Cd₂Hg₃S₃Se₂ in Imm2, #44; PET-OMAD-S (machine-learned potential); formation enthalpy: -0.3 eV atom⁻¹
Pt3Se4Te2 in C2/m; LDA (remark: doubtful: it includes the strain energy of another functional's geometry); formation enthalpy: -0.4 eV atom⁻¹
chalcopyrite silver gallium telluride; HSE06; formation enthalpy: -0.4 eV atom⁻¹; vs lab value: formation enthalpy = -140.2 kJ/mol
CdZnHg2STe3 in Amm2; HSE06; formation enthalpy: -0.4 eV atom⁻¹
SrO₂ (strontium peroxide) in C2/c, #15; LDA; formation enthalpy: -2.3 eV atom⁻¹; vs lab value: SrO2 (I4/mmm): formation enthalpy = -630.9 kJ/mol, or -2.1798 eV/atom (298 K)
MgTiF₆ (magnesium hexafluorotitanate) in Fm-3m, #225; r2SCAN; formation enthalpy: -3.8 eV atom⁻¹
Sc₂SbSe in P-6m2, #187; optPBE-vdW; formation enthalpy: -1.3 eV atom⁻¹
HfCu₂Si₂ in I4/mmm, #139; PBEsol; formation enthalpy: -0.4 eV atom⁻¹